Computed values

When polar Pca2₁ HfO2 containing Y on 12.5% of cation sites together with compensating O-site vacancies on 3.12% of O sites (0 GPa, Hf28Y4O62 quasirandom supercell, single configuration, single domain, 1-axis on the long axis, 3-axis on the polarization vector as defined from cubic fluorite) is calculated with r2SCAN+rVV10 (remark: not checked against measurements), the piezoelectric constant d33 is -1.1 pm/V, the piezoelectric constant d31 is 2.4 pm/V, the piezoelectric constant d32 is -3.3 pm/V, the piezoelectric constant d15 is 4.5 pm/V, the piezoelectric constant d24 is 8.3 pm/V and the piezoelectric constant d33,f of a clamped film (along c) is -1.59 pm/V. We ran HSE06 hybrid DFT on a Ga substitutional on Al (GaAl) in sapphire (Al2O3) (μ_tot(q = -1) = 1 μB, μ_tot(q = -2) = 0 μB) (remark: one charge is never the lowest (negative U); such barriers missed their lab check, and real ones can be far lower) and found that its classical capture barrier from the configuration-coordinate curves (electron capture at charge -1) is 0.08 eV and its Marcus capture barrier (electron capture at charge -1) is 0.07 eV. We ran transition-state theory on rev-vdW-DF2//r2SCAN+rVV10 on MoF6 adsorbed on a full inhibitor layer of aniline (bound by aniline → C6H6N* + ½ H2; 4.5 per nm²), less one molecule per cell, on bare TiN(100) slab (surface cell area 1.78 nm²) (remark: not checked against measurements; it binds more strongly between the inhibitors; the adsorbed precursor is ionized, so this holds only at about one per cell; with estimated vibrations) and found that its Arrhenius activation energy of molecular desorption (400 °C) is 0.95 eV, its log10 of the rate constant of molecular desorption in s⁻¹ (250 °C) is 6.2, its log10 of the rate constant of molecular desorption in s⁻¹ (400 °C) is 8.2 and its log10 of the rate constant of molecular desorption in s⁻¹ (550 °C) is 9.5. We ran r2SCAN+rVV10 on the reaction Si-H* + MoOCl4 → Si-(MoOCl4·H)* on α-cristobalite SiO2(101) slab with 4.9 Si-H terminations per nm² of surface (surface cell area 1.63 nm²) and found that its H-Mo distance at the transition state (a bond that the reaction forms) is 1.86 Å, its O-Si distance at the transition state (a bond that the reaction forms) is 2.03 Å, its Si-H distance at the transition state (a bond that the reaction breaks) is 1.64 Å and its lower bound on the transition state's imaginary frequency is 179 cm-1.